Simulation summary

Pt5SeS4 (space group P42/m), (1 2 1) facet by r²SCAN => surface formation energy 0.9 J/m2
In4Bi3 (space group I-43d), (4 1 1) facet by r2SCAN+rVV10 => surface formation energy 0.5 J/m2
MnAu3 (space group Pm-3m), (110) surface by r²SCAN => surface formation energy 1.1 J/m2
beta′-Mg9Si5, (20-23) facet by r²SCAN => surface formation energy 0.9 J/m2
AgTiS2 (space group P63/mmc), (10-11) facet by PBEsol => surface formation energy 0.6 J/m2
CaCu2SnGeTe4 (space group R3m), (0001) facet by r2SCAN+rVV10 => surface formation energy 0.4 J/m2
Li2Cu4TaVS8 (space group P-42m), (1 0 2) facet by r²SCAN (remark: may be polar) => surface formation energy 0.6 J/m2
KAcS2 (space group I41/amd), (1 0 1) facet by r2SCAN+rVV10 => surface formation energy 0.5 J/m2
MgSi10C10 (space group R3m), (11-23) facet by PBEsol (remark: may be polar) => surface formation energy 3.1 J/m2
Cs7Lu3Ga4HfO16 (space group P-4), (1 0 0) facet by r²SCAN (remark: perhaps lowered by a distortion) => surface formation energy 1.4 J/m2
CoRu3Sb9Te3 (space group R3), (10-11) surface, no spin by r²SCAN (remark: may be polar) => surface formation energy 0.9 J/m2
InAl2Sb3 (space group Imm2), (100) surface by r2SCAN+rVV10 => surface formation energy 0.7 J/m2
stannite Ag2ZnSnS4, (1 0 3) facet by r²SCAN => surface formation energy 0.5 J/m2
Pb4Zr3TiO12 (space group R3m), (13-41) surface by r²SCAN => surface formation energy 1.0 J/m2
ZnGa2SiN4 (space group I-4), (1 0 2) facet by r²SCAN => surface formation energy 2.1 J/m2
CsXeF5 (space group Pnma), (1 1 2) facet by r2SCAN+rVV10 => surface formation energy 0.3 J/m2
orthorhombic ZnSiN2 (space group Pna21), (120) surface by r²SCAN => surface formation energy 2.2 J/m2
NiSn (space group P63/mmc), (10-10) facet, no spin by r²SCAN => surface formation energy 1.3 J/m2
SrLaNb2O3N3 (space group Pm), (021) surface by r²SCAN => surface formation energy 1.3 J/m2
Cu2HgGeTeS3 (space group Cm), (0 0 1) facet by r2SCAN+rVV10 => surface formation energy 0.5 J/m2
Hf2Ti3NbC2N4 (space group P-3m1), (01-14) surface by PBEsol => surface formation energy 1.6 J/m2
Fe10Co3Si11 (space group P3), (10-11) facet by r²SCAN => surface formation energy 2.1 J/m2
Fe4CoGe2 (space group R-3m), (11-20) facet by r²SCAN => surface formation energy 1.5 J/m2
Ni4BeSi (space group P4/mmm), (113) surface, no spin by r²SCAN => surface formation energy 2.2 J/m2
Y3Zn2Al2Ge4As (space group R3m), (0001) facet by r²SCAN => surface formation energy 0.9 J/m2
CsSnBi (space group Pnma), (1 0 2) facet by r²SCAN => surface formation energy 0.1 J/m2
DyGaAl (space group P63/mmc), (20-23) surface by r²SCAN => surface formation energy 1.3 J/m2
Ba2ZnAs2 (space group Ibam), (2 1 0) facet by r²SCAN => surface formation energy 0.5 J/m2
TaWSi4 (space group P4/nmm), (102) surface by r²SCAN => surface formation energy 2.2 J/m2
Pd2RhSe4 (space group R-3m), (0001) facet by r2SCAN+rVV10 => surface formation energy 0.4 J/m2
CsBaBi (space group Pnma), (1 0 1) facet by r²SCAN => surface formation energy 0.3 J/m2
TaPdPt2 (space group I4/mmm), (001) surface by r²SCAN => surface formation energy 2.2 J/m2